Calculated properties

Formula & Space group & Case & Method & Remark & Result & expt. \\
\hline
ordered In₀.₅Al₀.₅N & P3̄m1 & - & HISS & - & computed E_gap 2.88 eV & In0.5Al0.5N (alloy, wurtzite, P63mc): optical gap 2.56 eV (film, sputtered on sapphire, degenerate n-type 10^20-10^21 cm-3, Burstein-Moss shifted) \\
W₃MoS₇Te & P3m1 & - & HSE06+D3(BJ) & - & computed E_gap 0.78 eV & - \\
GaCo₂Ta & P4/mmm & - & PET-OMat-S (machine-learned potential) & - & arithmetic mean of the Voigt and Reuss shear moduli 63.97 GPa; Hill Young's modulus EH 171.6 GPa; C11 258.0 GPa; C12 127.0 GPa; C13 156.2 GPa; C33 231.0 GPa & - \\
C₄H₁₂CuN₂O₄ & P2₁/c & at 2 GPa & mTASK & doubtful: the run may have ended in a false, metastable or unconverged electronic or spin state & hole eff. mass (directional harmonic avg.) 5.210 m_0; largest atomic spin magnetic moment 0.636 μB & - \\
UPdSn & P63/mmc & - & TASK & - & magnetic moment per atom 1.08 μB per atom & - \\
HfZrSiGe & Pmmm & - & MACE-MPA-0 (machine-learned potential) & - & lowest zone-center optical phonon frequency (negative if imaginary) 70.91 cm^-1 & - \\
PtCo₂Nb & P4/mmm & - & PBEsol+DMFT & - & largest long-lived d-shell local moment in the paramagnetic state 0.290 μB; largest instantaneous d-shell magnetic moment 1.725 μB; mass enhancement m*/m 1.551 & - \\
SnInAl₂Cu₂Sc₂ & Cmmm & - & DFT (LDA) & doubtful: it includes the strain energy of another functional's geometry & formation energy per atom -0.36 eV/atom & - \\